IrW in P4/mmm, No. 123 | r²SCAN | formation energy -0.29 eV/atom
CuMoNbTi in F-43m, No. 216 | HSE | formation energy 0.03 eV/atom
CdLaMg₄ in P4/mmm, No. 123 | r2SCAN-L | formation energy -0.08 eV/atom
TaLi₃O₄ in I-42m, No. 121 | HSE | formation energy -2.53 eV/atom
In₂ZnSiO₆ in R3, No. 146 | r²SCAN | formation energy -2.05 eV/atom
Cu₂HgCd₂S₅ in R3m, No. 160 | r²SCAN | formation energy -0.40 eV/atom
In₃AlZn₂Zr₆ in I4mm, No. 107 | PET-OMAD-S (machine-learned potential) | formation energy -0.37 eV/atom
LaPd2Ga in R-3m | MACE-MPA-0 (machine-learned potential) | formation energy -0.84 eV/atom
Ta2TiV2N5 in P3m1 | r2SCAN+SOC | formation energy -1.34 eV/atom
La₂KF₇ in Cmmm, No. 65 | MS-PBEl (remark: doubtful: it includes the strain energy of another functional's geometry) | formation energy -3.77 eV/atom
HgCd₃BeTe₅ in P1, No. 1 | HSE | formation energy -0.50 eV/atom
PdZrSi in F-43m, No. 216 | GGA-PBEsol | formation energy -0.83 eV/atom
Ru2Pt in I4/mmm | r2SCAN+rVV10 | formation energy -0.02 eV/atom
CuRu₄Ta₃ in Pmmm, No. 47 | PET-MAD-S 1.6 (machine-learned potential) | formation energy -0.35 eV/atom
In₄BrCl₃ in Cm, No. 8 | HSE | formation energy -0.84 eV/atom
InAsO₄ in C222₁, No. 20 | r2SCAN+D3(BJ)-ATM | formation energy -1.50 eV/atom; vs observed: InAsO4 (phase not stated): formation enthalpy = -233.8 kcal/mol (298 K)
Pb4HgZnTe6 in P3m1 | r²SCAN | formation energy -0.31 eV/atom
CdGeN2 in I-42d | BEEF-vdW | formation energy 0.08 eV/atom
rock salt TiN | MS-B86bl | formation energy -1.64 eV/atom; vs observed: formation enthalpy = -334 kJ/mol
CsPN₂ in Fd-3m, No. 227 | r²SCAN | formation energy -0.51 eV/atom
Pd₂VTiSi₄ in P4/mmm, No. 123 | LAK | formation energy -0.23 eV/atom
Nb2Ir3 in Immm | MACE-MPA-0 (machine-learned potential) | formation energy -0.45 eV/atom
La₄GeP in P4/mmm, No. 123 | PET-MAD-S 1.6 (machine-learned potential) | formation energy -0.83 eV/atom
ZrTi3Mo6Cr2 in R3m | BEEF-vdW | formation energy -0.01 eV/atom